Relaxed structures from a DFT study of interstitial H near the interface of amorphous Al2O3 on amorphous SiO2

They can include metastable forms and reference structures, such as a clean host or a free molecule. Learned potentials proposed many of the starting structures, and made any amorphous part.

A periodic cell (Al52HO148Si35, net moment 1 μB), relaxed in r2SCAN:
236
Lattice="11 0 0 0 11 0 0 0 24.3453" pbc="T T T"
Al 5.366 0.955 0.15
Al 2.55 2.913 0.145
Al 2.46 8.402 0.053
O 2.922 6.294 0.196
Si 7.189 7.376 0.207
O 4.277 8.608 0.315
O 1.123 1.93 0.406
Si 8.962 5.115 0.412
O 4.103 2.138 0.523
Al 6.059 4.783 0.569
O 2.538 10.229 0.659
Al 1.052 0.177 0.77
Al 10.577 2.773 0.864
O 7.709 4.311 1.132
O 9.451 1.545 1.174
O 6.147 6.511 1.169
Al 9.902 7.734 1.225
O 8.146 8.299 1.192
O 9.588 6.013 1.652
O 1.944 7.96 1.7
Al 4.031 9.815 1.708
O 5.177 0.163 1.756
O 2.687 3.729 1.77
Al 2.435 6.268 1.926
O 5.489 4.073 2.055
Al 4.208 2.938 2.184
O 10.969 3.527 2.418
O 0.715 10.837 2.506
Al 8.536 1.258 2.567
O 10.587 8.506 2.583
O 5.752 8.538 2.743
Al 7.428 9.091 2.746
O 7.525 10.827 2.781
Al 5.475 6.8 2.899
Al 1.34 9.156 2.882
Al 7.161 4.091 2.99
Al 10.351 5.125 3.008
O 1.231 5.533 2.981
O 7.118 2.253 3.138
Al 1.568 3.687 3.208
O 3.738 6.428 3.18
O 3.142 9.795 3.234
Al 5.947 0.852 3.257
O 4.455 1.996 3.647
O 8.785 4.358 3.692
Al 0.375 0.852 3.903
O 9.651 1.327 3.949
O 1.697 1.999 3.908
O 6.391 5.6 3.895
O 8.4 8.327 3.976
O 10.179 6.238 4.346
Al 10.237 7.968 4.301
O 2.825 4.075 4.445
O 1.018 8.521 4.515
O 5.558 10.838 4.69
Al 3.043 5.776 4.78
Al 3.888 10.219 4.76
Al 3.187 2.33 4.999
Al 9.122 5.147 5.35
Al 9.444 2.324 5.398
O 10.884 3.295 5.423
O 0.291 10.878 5.432
O 3.032 0.516 5.626
Al 6.231 5.942 5.722
O 6.11 7.79 5.696
Al 7.898 8.194 5.682
O 3.577 8.747 5.695
O 4.398 5.821 5.879
O 8.345 3.551 6.037
O 8.009 6.372 6.04
Al 1.881 8.305 5.994
O 8.008 10.02 6.02
O 1.953 6.555 6.115
O 9.837 8.355 6.119
Al 6.506 10.918 6.2
Al 9.737 10.355 6.395
Al 1.611 0.143 6.587
O 9.527 1.174 6.721
O 3.516 2.962 6.7
O 10.261 5.431 6.747
O 6.054 4.457 6.863
Al 4.835 8.262 6.875
O 6.656 1.442 6.958
Al 10.963 3.889 7.042
Al 7.098 3.089 7.171
O 5.663 9.817 7.236
Al 4.327 4.572 7.274
O 1.651 9.508 7.352
Al 9.71 6.85 7.633
O 1.265 1.439 7.713
O 1.519 4.217 7.707
Al 1.779 5.938 7.827
O 10.134 10.424 8.165
H 7.295 0.325 8.344
Al 10.502 1.277 8.316
Al 2.51 2.81 8.263
O 3.478 5.881 8.347
O 10.083 3.071 8.377
O 0.401 6.968 8.436
O 8.629 8.118 8.453
O 3.947 8.758 8.528
O 8.689 5.714 8.768
O 7.32 3.342 8.973
O 4.241 3.638 8.977
Al 2.38 9.382 9.007
Al 5.524 9.607 8.978
O 7.359 10.659 9.075
Al 8.924 9.668 9.166
Al 8.96 4.069 9.337
Al 7.476 6.986 9.259
O 5.045 0.148 9.727
Al 5.802 3.735 9.846
O 1.89 2.727 9.949
O 6.207 8.23 9.879
O 2.399 10.867 9.969
Al 3.661 5.395 10.143
O 10.769 0.995 10.174
O 1.699 5.473 10.185
Al 0.619 6.895 10.211
O 1.834 8.231 10.309
O 5.566 5.383 10.379
Al 6.556 0.791 10.589
Al 1.526 1.242 10.821
O 9.298 9.905 10.816
O 8.206 1.289 10.931
O 9.762 4.143 10.887
O 5.84 2.479 11.13
O 7.698 6.754 11.059
O 10.255 7.311 11.125
Al 3.965 10.837 11.119
Si 9.548 0.439 11.193
O 3.95 6.912 11.155
Al 1.464 3.97 11.274
Al 5.82 7.071 11.286
Si 2.856 8.01 11.638
O 3.277 4.183 11.686
O 3.614 9.351 11.915
O 5.752 10.958 11.961
O 3.042 1.006 12.07
Si 8.967 7.107 12.055
O 0.875 2.358 12.193
O 7.549 4.014 12.225
Si 9.138 4.321 12.374
Si 6.383 3.025 12.633
O 0.848 4.949 12.616
O 10.086 0.636 12.704
O 1.908 7.397 12.772
O 5.965 7.763 12.889
O 9.21 5.801 12.986
O 8.53 8.287 13.075
Si 10.709 2.016 13.311
Si 3.65 4.071 13.286
O 9.675 3.226 13.408
O 5.261 3.933 13.356
Si 6.045 0.277 13.529
O 6.797 1.734 13.521
Si 1.568 6.002 13.57
Si 3.19 1.137 13.707
Si 7.082 8.441 13.822
O 3.068 2.724 14.002
O 3.01 5.349 14.048
O 6.863 10.052 14.134
O 4.602 0.531 14.206
O 2.078 0.241 14.445
O 0.61 6.424 14.776
O 0.082 1.743 14.851
O 7.135 7.768 15.291
Si 1.008 0.653 15.595
O 0.204 10.386 16.142
Si 10.948 6.54 16.224
O 9.771 5.451 16.476
O 10.311 8.01 16.47
O 1.783 1.329 16.816
Si 6.888 7.867 16.877
O 5.402 7.31 17.204
O 1.125 6.302 17.294
O 7.091 9.443 17.34
Si 10.678 9.359 17.277
O 8.159 1.21 17.649
O 7.791 6.753 17.63
O 1.716 3.759 17.666
Si 8.834 5.539 17.806
O 3.217 8.345 17.909
O 8.188 4.035 18.009
Si 1.864 2.234 18.13
O 9.45 9.998 18.088
Si 7.968 10.608 18.114
O 3.423 5.705 18.243
Si 1.866 5.254 18.252
Si 4.228 7.124 18.266
O 0.734 9.015 18.434
Si 8.018 2.539 18.643
O 3.304 1.998 18.837
O 9.764 6.071 19.029
Si 2.223 9.001 18.995
O 0.751 1.746 19.228
O 6.537 2.303 19.292
O 2.649 10.511 19.284
O 7.292 10.773 19.588
O 1.139 5.233 19.712
O 4.742 7.257 19.815
Si 3.344 0.8 19.932
O 9.07 2.446 19.898
Si 6.355 0.958 20.202
O 4.844 0.437 20.27
Si 10.705 5.74 20.306
O 2.358 8.094 20.333
Si 0.813 1.404 20.83
Si 3.699 7.511 21.041
O 9.772 4.709 21.123
O 2.402 1.251 21.196
O 0.009 0.091 21.291
Si 9.595 3.141 21.28
O 0.039 6.852 21.393
O 0.081 2.59 21.641
O 6.684 1.306 21.712
O 3.422 6.189 21.915
O 4.352 8.632 22.003
O 9.967 8.978 22.197
O 8.564 2.861 22.491
Si 0.077 7.871 22.633
Si 10.182 10.522 22.584
O 8.762 0.255 22.803
Si 7.757 1.51 22.886
O 1.589 8.36 22.93
O 2.553 4.04 23.224
Si 3.484 5.344 23.291
Si 5.117 9.103 23.314
O 6.528 8.3 23.444
O 5.205 10.672 23.38
O 5.019 4.894 23.586
O 8.078 6.188 23.861
O 10.97 10.533 23.977
O 10.577 7.322 24.069
O 6.893 1.712 24.233
O 10.093 4.149 24.236

A periodic cell (Al52HO148Si35, charge -1), relaxed in r2SCAN:
236
Lattice="11 0 0 0 11 0 0 0 24.3453" pbc="T T T"
Al 2.411 8.395 0.049
Al 5.34 0.971 0.155
Al 2.505 2.905 0.157
O 2.876 6.318 0.203
Si 7.133 7.392 0.236
O 1.061 1.93 0.356
Si 8.896 5.125 0.401
O 4.223 8.65 0.353
O 4.071 2.144 0.524
Al 5.989 4.793 0.582
O 2.455 10.261 0.594
Al 0.955 0.184 0.732
Al 10.519 2.78 0.823
O 9.402 1.535 1.114
O 7.642 4.322 1.117
O 6.072 6.521 1.165
Al 9.844 7.736 1.246
O 8.089 8.293 1.236
O 9.54 6.009 1.635
O 1.882 7.985 1.695
Al 3.894 9.926 1.66
O 5.143 0.167 1.755
O 2.632 3.695 1.778
Al 2.378 6.293 1.943
O 5.427 4.088 2.072
Al 4.158 2.935 2.207
O 10.92 3.515 2.37
Al 8.503 1.262 2.529
O 0.653 10.835 2.462
O 10.519 8.521 2.6
Al 7.395 9.087 2.82
O 7.499 10.827 2.774
O 1.168 5.516 2.934
Al 5.424 6.773 2.909
O 5.76 8.48 2.876
Al 1.271 9.163 2.89
Al 7.12 4.098 3
Al 10.305 5.104 2.987
O 7.079 2.257 3.091
Al 1.499 3.676 3.217
O 3.682 6.42 3.186
O 3.074 9.853 3.208
Al 5.926 0.849 3.282
O 4.414 1.974 3.65
O 8.75 4.343 3.671
Al 0.343 0.841 3.876
O 9.642 1.375 3.883
O 1.652 1.989 3.898
O 6.36 5.61 3.905
O 8.36 8.362 4.064
O 10.147 6.244 4.295
Al 10.196 7.965 4.325
O 2.766 4.059 4.436
O 1.002 8.476 4.501
Al 3.853 10.285 4.729
O 5.55 10.817 4.699
Al 3.038 5.742 4.806
Al 3.148 2.321 5.019
Al 9.425 2.414 5.316
O 10.844 3.456 5.317
Al 9.151 5.178 5.356
O 0.29 10.835 5.361
O 2.967 0.526 5.628
O 3.587 8.779 5.626
O 4.42 5.686 5.825
Al 6.228 5.924 5.76
Al 7.894 8.2 5.799
O 8.373 3.638 6.042
O 7.993 6.371 5.972
Al 1.894 8.315 5.973
O 2.011 6.574 6.138
O 6.104 7.723 6.143
O 9.839 8.319 6.126
O 7.993 10.035 6.09
Al 6.521 0.019 6.25
Al 9.737 10.43 6.347
Al 1.53 0.148 6.618
O 9.554 1.231 6.578
O 6.554 1.659 6.626
O 3.53 2.951 6.699
O 10.297 5.52 6.736
Al 4.745 8.51 6.921
Al 10.988 3.954 6.991
O 6.114 4.571 7.006
Al 7.138 3.152 7.173
Al 4.358 4.528 7.293
O 1.733 9.5 7.334
O 5.633 9.975 7.291
Al 9.838 6.973 7.621
O 1.219 1.496 7.676
O 1.557 4.247 7.654
Al 1.861 5.949 7.876
O 10.322 10.394 8.009
Al 2.46 2.783 8.227
O 10.111 3.168 8.316
O 3.572 5.879 8.341
Al 10.294 1.298 8.351
O 0.487 7.003 8.453
O 8.774 8.235 8.468
O 3.989 8.755 8.544
O 8.748 5.795 8.766
H 8.805 0.924 8.934
O 7.375 3.353 8.972
O 4.279 3.628 8.992
Al 2.413 9.396 9.017
Al 5.683 9.594 9.045
Al 8.974 9.932 9.103
Al 8.995 4.116 9.306
Al 7.803 7.133 9.422
O 7.273 10.297 9.457
O 6.192 7.875 9.609
O 5.041 0.121 9.748
O 1.938 2.741 9.937
Al 5.849 3.642 9.864
O 2.417 10.869 9.974
Al 3.736 5.319 10.134
O 1.752 5.462 10.14
O 10.841 1.075 10.219
Al 0.679 6.898 10.232
O 1.896 8.218 10.319
O 5.612 5.265 10.46
Al 6.673 0.596 10.594
O 9.597 9.886 10.729
Al 1.554 1.252 10.809
O 9.746 4.171 10.881
O 5.916 2.4 11.137
O 7.796 6.779 11.142
O 3.999 6.863 11.128
Al 3.998 10.837 11.124
Si 9.666 0.402 11.224
O 8.229 1.127 11.24
Al 5.868 6.947 11.215
O 10.34 7.255 11.209
Al 1.507 3.969 11.26
Si 2.934 7.981 11.626
O 3.299 4.156 11.698
O 3.681 9.324 11.892
O 5.742 10.926 12.001
O 3.058 0.976 12.095
O 0.958 2.409 12.206
Si 9.065 7.08 12.157
O 7.569 3.989 12.285
Si 9.155 4.285 12.383
Si 6.416 2.959 12.633
O 0.882 4.99 12.573
O 10.295 0.573 12.727
O 2.01 7.39 12.797
O 6.023 7.76 12.787
O 9.25 5.748 13.055
O 8.596 8.26 13.161
Si 10.799 2.004 13.303
O 5.286 3.883 13.348
Si 3.682 4.019 13.291
O 9.72 3.174 13.382
Si 6.053 0.246 13.55
O 6.78 1.709 13.6
Si 1.625 5.991 13.557
Si 3.218 1.092 13.724
Si 7.088 8.418 13.791
O 3.107 2.679 14.032
O 3.034 5.295 14.064
O 6.881 10.014 14.147
O 4.609 0.464 14.251
O 2.095 0.203 14.466
O 0.659 6.412 14.769
O 0.152 1.787 14.867
O 7.048 7.715 15.258
Si 1.029 0.653 15.593
O 0.186 10.409 16.149
Si 10.968 6.533 16.198
O 10.324 8.004 16.436
O 9.792 5.442 16.458
O 1.813 1.302 16.831
Si 6.859 7.837 16.845
O 5.39 7.281 17.242
O 1.123 6.303 17.3
O 7.071 9.415 17.306
Si 10.665 9.355 17.252
O 8.146 1.185 17.617
O 7.787 6.731 17.584
O 1.707 3.755 17.658
Si 8.837 5.527 17.773
O 3.203 8.334 17.921
O 8.195 4.018 17.981
Si 1.861 2.23 18.123
O 9.423 9.965 18.068
Si 7.944 10.582 18.078
Si 1.848 5.246 18.255
O 3.405 5.695 18.282
Si 4.209 7.115 18.295
O 0.711 9.007 18.421
Si 8.007 2.518 18.605
O 3.291 2.011 18.859
O 9.744 6.072 19.012
Si 2.196 8.999 18.988
O 0.738 1.747 19.213
O 6.52 2.288 19.248
O 2.621 10.512 19.265
O 7.262 10.756 19.552
O 1.105 5.214 19.709
O 4.707 7.266 19.848
Si 3.32 0.791 19.927
O 9.049 2.413 19.868
O 4.821 0.415 20.244
Si 6.33 0.946 20.163
Si 10.669 5.723 20.296
O 2.32 8.107 20.338
Si 0.787 1.399 20.812
O 9.715 4.687 21.083
Si 3.65 7.516 21.062
O 2.372 1.226 21.194
Si 9.569 3.118 21.249
O 10.955 0.098 21.254
O 0.003 6.806 21.414
O 0.064 2.595 21.614
O 6.644 1.309 21.673
O 3.361 6.186 21.92
O 4.295 8.625 22.044
O 9.94 8.96 22.126
O 8.549 2.822 22.46
Si 10.125 10.503 22.532
Si 0.031 7.861 22.626
O 8.691 0.208 22.75
Si 7.718 1.487 22.852
O 1.546 8.34 22.921
O 2.494 4.049 23.245
Si 3.425 5.351 23.303
Si 5.065 9.124 23.344
O 5.142 10.695 23.378
O 6.479 8.334 23.48
O 4.96 4.897 23.588
O 8.017 6.215 23.864
O 10.9 10.519 23.929
O 10.509 7.367 24.071
O 6.864 1.707 24.199
O 10.015 4.158 24.201

A periodic cell (Al52HO148Si35, charge -1), relaxed in r2SCAN:
236
Lattice="11 0 0 0 11 0 0 0 24.3453" pbc="T T T"
Al 2.394 8.493 0.029
Al 5.371 1.003 0.128
Al 2.519 2.917 0.117
O 2.904 6.351 0.184
Si 7.153 7.437 0.246
O 1.06 1.965 0.341
O 4.206 8.723 0.336
Si 8.914 5.169 0.402
O 4.099 2.172 0.482
Al 6.019 4.839 0.58
O 2.424 10.343 0.59
Al 0.902 0.24 0.793
Al 10.532 2.826 0.832
O 7.666 4.356 1.114
O 9.464 1.541 1.151
O 6.092 6.562 1.171
Al 9.878 7.776 1.231
O 8.122 8.334 1.233
O 9.55 6.058 1.636
Al 3.872 10.011 1.624
O 5.17 0.197 1.726
O 2.657 3.714 1.727
O 1.882 8.046 1.665
Al 2.405 6.365 1.909
O 5.458 4.127 2.065
Al 4.189 2.973 2.156
O 10.93 3.567 2.37
O 0.666 10.884 2.538
Al 8.549 1.265 2.559
O 10.544 8.531 2.606
Al 7.444 9.098 2.842
O 7.527 10.84 2.774
O 1.183 5.574 2.863
Al 5.455 6.795 2.924
O 5.825 8.484 2.923
Al 1.282 9.203 2.895
Al 7.154 4.122 3.004
Al 10.323 5.16 2.982
O 7.121 2.276 3.089
Al 1.535 3.738 3.15
O 3.701 6.488 3.165
O 3.099 9.861 3.179
Al 5.951 0.874 3.259
O 4.444 2.014 3.594
O 8.777 4.402 3.656
O 9.643 1.34 3.949
O 1.65 2.079 3.887
O 6.383 5.622 3.924
Al 0.382 0.879 3.994
O 8.411 8.342 4.075
Al 10.231 7.967 4.344
O 2.793 4.143 4.368
O 10.236 6.235 4.361
O 0.998 8.56 4.517
Al 3.868 10.312 4.697
O 5.566 10.835 4.668
Al 3.059 5.817 4.784
Al 3.185 2.391 4.947
Al 9.345 2.366 5.371
O 10.743 3.414 5.368
Al 9.244 5.096 5.386
O 2.982 0.594 5.5
O 0.328 10.933 5.527
O 3.562 8.833 5.636
O 4.434 5.785 5.823
Al 6.279 5.928 5.769
Al 7.941 8.194 5.807
O 8.268 3.623 5.987
O 8.088 6.356 6.022
Al 1.857 8.402 6.008
O 1.995 6.636 6.111
O 8 10.02 6.077
Al 6.523 0.009 6.23
O 6.16 7.715 6.158
O 9.876 8.335 6.171
Al 9.737 10.438 6.407
O 6.492 1.645 6.638
O 3.568 3.045 6.591
O 9.376 1.224 6.686
Al 1.75 0.32 6.756
O 10.352 5.38 6.814
Al 4.747 8.482 6.882
O 6.088 4.613 7.036
Al 7.063 3.152 7.15
Al 0.065 3.761 7.064
Al 4.316 4.583 7.259
O 5.619 9.958 7.253
O 1.686 9.576 7.393
O 0.941 1.729 7.49
Al 9.791 6.84 7.61
O 1.618 4.198 7.692
Al 1.806 5.923 7.792
H 3.038 0.94 7.971
Al 2.597 2.638 8.2
O 10.066 10.503 8.168
Al 10.363 1.334 8.295
O 3.518 5.905 8.327
O 10.004 3.108 8.37
O 0.452 6.96 8.455
O 8.735 8.106 8.483
O 3.997 8.734 8.519
O 8.664 5.695 8.751
O 7.314 3.279 8.96
O 4.244 3.628 8.963
Al 2.435 9.382 9.025
Al 5.672 9.594 8.999
Al 8.897 9.701 9.192
Al 8.917 4.056 9.343
O 7.286 10.385 9.32
Al 7.719 7.007 9.407
O 6.198 7.911 9.645
O 5.009 0.063 9.766
Al 5.798 3.629 9.839
O 1.927 2.667 9.915
Al 3.696 5.318 10.096
O 2.354 10.769 10.101
O 10.78 1.031 10.151
O 1.749 5.42 10.189
Al 0.687 6.853 10.22
O 1.911 8.171 10.304
O 5.608 5.272 10.406
Al 6.626 0.616 10.531
Al 1.534 1.206 10.799
O 9.488 9.844 10.807
O 8.251 1.201 10.941
O 9.728 4.148 10.887
O 5.891 2.389 11.123
O 7.78 6.736 11.14
O 3.994 6.831 11.143
Si 9.618 0.391 11.182
Al 1.525 3.908 11.245
Al 5.846 6.943 11.233
O 10.331 7.225 11.18
Al 3.981 10.78 11.162
Si 2.918 7.944 11.631
O 3.315 4.102 11.69
O 3.678 9.273 11.95
O 5.796 10.889 11.978
O 3.104 0.974 12.114
Si 9.062 7.057 12.137
O 0.925 2.322 12.181
O 7.562 3.982 12.269
Si 9.15 4.274 12.389
Si 6.415 2.943 12.612
O 0.892 4.882 12.604
O 10.161 0.585 12.699
O 1.961 7.331 12.764
O 6.027 7.741 12.803
O 9.256 5.737 13.053
O 8.602 8.24 13.14
Si 10.761 1.975 13.291
Si 3.682 3.994 13.286
O 9.71 3.166 13.396
O 5.287 3.833 13.361
Si 6.096 0.23 13.527
O 6.858 1.677 13.527
Si 1.617 5.935 13.548
Si 3.252 1.09 13.736
Si 7.106 8.4 13.792
O 3.091 2.672 14.049
O 3.053 5.285 14.046
O 6.908 9.999 14.144
O 4.668 0.493 14.242
O 2.149 0.185 14.49
O 0.142 1.716 14.835
O 0.66 6.373 14.759
O 7.083 7.704 15.259
Si 1.051 0.627 15.59
O 0.228 10.369 16.138
Si 10.982 6.513 16.193
O 10.34 7.984 16.433
O 9.803 5.427 16.456
O 1.79 1.314 16.83
Si 6.884 7.837 16.844
O 5.408 7.292 17.227
Si 10.691 9.332 17.249
O 1.146 6.295 17.285
O 7.1 9.416 17.299
O 8.18 1.184 17.612
O 7.802 6.727 17.588
O 1.73 3.756 17.674
Si 8.854 5.525 17.772
O 3.228 8.352 17.915
O 8.213 4.018 17.982
Si 1.874 2.228 18.131
O 9.453 9.961 18.057
Si 7.976 10.581 18.072
Si 1.874 5.253 18.256
O 3.429 5.71 18.276
Si 4.233 7.13 18.287
O 0.732 8.99 18.422
Si 8.037 2.517 18.602
O 3.316 1.998 18.837
O 9.771 6.081 18.997
Si 2.217 9.001 18.989
O 0.766 1.742 19.235
O 6.549 2.282 19.238
O 2.624 10.516 19.284
O 7.297 10.755 19.547
O 1.133 5.236 19.708
O 4.742 7.283 19.836
Si 3.349 0.794 19.923
O 9.083 2.419 19.862
O 4.852 0.406 20.221
Si 6.359 0.942 20.154
Si 10.694 5.743 20.286
O 2.35 8.101 20.33
Si 0.832 1.415 20.84
O 9.742 4.704 21.07
Si 3.686 7.529 21.054
O 2.425 1.257 21.198
Si 9.599 3.136 21.239
O 0.031 0.112 21.33
O 0.013 6.838 21.394
O 0.093 2.619 21.615
O 6.671 1.314 21.661
O 3.398 6.201 21.907
O 4.323 8.647 22.03
O 9.945 8.985 22.135
O 8.568 2.851 22.442
Si 0.043 7.883 22.614
Si 10.152 10.516 22.576
O 8.729 0.247 22.749
Si 7.744 1.515 22.838
O 1.552 8.39 22.894
O 2.52 4.074 23.218
Si 3.452 5.376 23.299
Si 5.075 9.164 23.334
O 5.151 10.736 23.346
O 6.487 8.379 23.497
O 4.987 4.924 23.587
O 8.03 6.257 23.865
O 10.873 10.493 24.004
O 10.539 7.373 24.059
O 6.901 1.733 24.189
O 10.023 4.193 24.198

A periodic cell (Al52HO148Si35, net moment 1 μB), relaxed in r2SCAN:
236
Lattice="11 0 0 0 11 0 0 0 24.3453" pbc="T T T"
Al 1.874 9.213 0.001
Al 5.394 1.07 0.06
Al 2.481 2.876 0.056
O 3.815 9.019 0.23
O 0.914 2.078 0.257
O 3.02 6.162 0.336
Si 7.006 7.515 0.255
O 4.135 2.242 0.407
Si 8.767 5.254 0.375
Al 5.878 4.9 0.592
Al 10.477 2.941 0.835
O 2.236 10.826 0.796
Al 0.516 0.52 1.097
O 7.544 4.439 1.12
O 5.971 6.619 1.187
Al 9.825 7.826 1.179
O 8.051 8.377 1.208
O 9.728 1.435 1.355
O 9.449 6.112 1.609
O 1.724 8.282 1.554
Al 3.707 10.238 1.59
O 5.135 0.277 1.684
O 2.587 3.563 1.712
Al 2.329 6.613 1.843
Al 4.154 2.937 2.112
O 5.356 4.17 2.091
O 10.856 3.62 2.417
Al 8.536 1.25 2.625
O 10.451 8.59 2.586
O 1.149 5.646 2.74
O 7.481 10.851 2.74
O 0.483 0.022 2.812
Al 7.415 9.11 2.826
Al 10.282 5.244 2.917
Al 5.365 6.862 2.918
Al 1.176 9.364 2.925
O 7.086 2.308 2.961
Al 7.076 4.162 2.958
O 5.799 8.525 2.968
Al 1.532 3.801 3.085
Al 5.928 0.907 3.207
O 3.6 6.638 3.184
O 3.035 9.949 3.178
O 4.408 2.03 3.607
O 8.694 4.457 3.67
O 1.637 2.132 3.883
O 6.31 5.676 3.914
O 9.385 1.282 4.145
O 8.37 8.361 4.083
Al 0.195 1.185 4.259
O 10.184 6.274 4.312
Al 10.189 8.011 4.309
O 2.725 4.193 4.381
O 0.958 8.582 4.502
O 5.552 10.881 4.647
Al 3.04 5.858 4.737
Al 3.853 10.352 4.662
Al 3.115 2.413 4.931
Al 9.106 5.184 5.305
O 2.969 0.584 5.585
O 10.791 2.748 5.561
O 3.574 8.851 5.585
O 0.219 10.912 5.596
Al 9.067 2.114 5.678
Al 6.197 5.969 5.736
O 4.39 5.772 5.815
Al 7.909 8.189 5.799
Al 1.885 8.357 5.94
O 8.007 6.37 6.033
Al 6.601 0.014 6.119
O 1.971 6.615 6.064
O 8.023 9.976 6.124
O 7.024 1.696 6.177
O 8.467 3.704 6.181
O 6.123 7.759 6.165
O 9.858 8.284 6.184
Al 1.624 0.145 6.628
O 3.523 2.983 6.638
O 10.367 5.359 6.63
Al 9.75 10.296 6.573
Al 4.756 8.607 6.849
O 9.395 1.047 7.027
Al 10.92 3.737 6.986
O 6.057 4.559 6.95
Al 7.097 3.182 7.127
Al 4.295 4.566 7.226
O 5.633 10.099 7.227
O 1.742 9.49 7.348
O 1.497 4.156 7.622
Al 9.81 6.793 7.56
Al 1.766 5.88 7.718
O 1.309 1.394 7.795
H 5.382 1.716 7.983
Al 2.498 2.789 8.259
O 3.455 5.831 8.297
O 10.26 10.297 8.302
Al 10.544 1.198 8.442
O 10.153 3.013 8.433
O 0.437 6.878 8.417
O 8.788 8.037 8.511
O 4.057 8.774 8.493
O 8.722 5.602 8.695
O 7.331 3.239 8.923
O 4.214 3.593 8.954
Al 2.468 9.368 9.005
Al 5.763 9.592 8.972
Al 8.988 3.965 9.34
Al 8.989 9.603 9.297
O 7.379 10.339 9.335
Al 7.753 6.915 9.365
O 6.244 7.871 9.565
O 5.102 0.09 9.715
Al 5.798 3.594 9.819
O 1.926 2.699 9.963
O 2.472 10.837 9.973
Al 3.671 5.297 10.097
O 1.738 5.402 10.2
Al 0.682 6.832 10.188
O 10.861 0.949 10.26
O 5.603 5.249 10.335
O 1.902 8.171 10.252
Al 6.708 0.601 10.527
Al 1.613 1.204 10.846
O 9.782 4.111 10.889
O 9.497 9.813 10.931
O 8.319 1.195 10.957
O 5.92 2.371 11.104
O 7.785 6.671 11.099
O 4 6.832 11.064
O 10.32 7.208 11.134
Al 4.051 10.797 11.108
Al 5.854 6.927 11.155
Si 9.659 0.36 11.282
Al 1.51 3.922 11.298
Si 2.932 7.942 11.578
O 3.329 4.119 11.684
O 3.692 9.28 11.845
O 5.819 10.883 11.944
O 3.106 0.941 12.086
Si 9.058 7.027 12.107
O 0.956 2.328 12.223
O 7.595 3.952 12.226
Si 9.178 4.253 12.385
Si 6.442 2.931 12.599
O 0.906 4.899 12.645
O 1.996 7.335 12.724
O 6.004 7.756 12.695
O 10.186 0.592 12.793
O 9.274 5.721 13.029
O 8.574 8.199 13.103
Si 10.799 1.995 13.349
O 5.326 3.846 13.329
Si 3.72 4.011 13.277
O 9.723 3.166 13.416
Si 6.107 0.206 13.505
O 6.866 1.657 13.509
Si 1.655 5.963 13.561
Si 3.261 1.087 13.72
Si 7.069 8.36 13.732
O 3.139 2.673 14.015
O 3.095 5.303 14.036
O 6.903 9.96 14.103
O 4.671 0.465 14.199
O 2.15 0.212 14.485
O 0.717 6.441 14.765
O 0.205 1.792 14.892
O 6.968 7.599 15.156
Si 1.074 0.648 15.619
O 0.199 10.398 16.093
Si 0.023 6.51 16.203
O 9.834 5.418 16.389
O 10.415 7.984 16.493
Si 6.864 7.779 16.751
O 1.832 1.265 16.885
O 7.159 9.371 17.072
Si 10.721 9.375 17.25
O 1.171 6.227 17.287
O 5.41 7.287 17.257
O 7.809 6.683 17.472
O 8.147 1.161 17.55
Si 8.847 5.475 17.683
O 1.732 3.693 17.803
O 8.175 3.976 17.877
O 3.229 8.347 17.933
Si 7.945 10.532 17.926
O 9.441 9.962 18.026
Si 1.928 2.155 18.21
Si 1.894 5.222 18.299
O 3.446 5.684 18.282
Si 4.229 7.119 18.316
O 0.801 9.191 18.423
Si 8.091 2.487 18.555
O 3.391 1.948 18.878
O 9.742 6.001 18.936
Si 2.265 9.035 19.029
O 0.861 1.591 19.322
O 7.119 10.592 19.315
O 6.725 2.221 19.414
O 2.835 10.466 19.468
O 9.269 2.475 19.692
O 1.139 5.3 19.743
O 4.703 7.262 19.873
Si 3.453 0.827 20.05
Si 6.494 0.801 20.187
Si 10.667 5.777 20.243
O 2.284 8.047 20.312
O 4.947 0.592 20.493
Si 0.924 1.394 20.946
Si 9.625 3.146 21.137
O 9.804 4.72 21.091
Si 3.628 7.537 21.076
O 2.518 1.345 21.297
O 10.849 6.984 21.272
O 0.29 0.053 21.587
O 7.184 0.7 21.619
O 0.065 2.574 21.619
O 3.34 6.261 21.992
O 4.239 8.749 21.95
O 8.449 2.872 22.208
O 9.839 9.09 22.285
Si 10.937 7.899 22.58
Si 7.902 1.477 22.813
Si 10.331 10.528 22.784
O 1.432 8.461 22.862
O 9.181 0.563 23.169
O 2.503 4.058 23.18
Si 3.442 5.357 23.335
Si 4.846 9.287 23.314
O 5.041 10.855 23.272
O 5.003 4.895 23.502
O 6.239 8.486 23.618
O 7.884 6.345 23.853
O 10.452 7.308 24.009
O 6.958 1.725 24.088
O 9.812 4.195 24.189
O 0.068 10.253 24.248
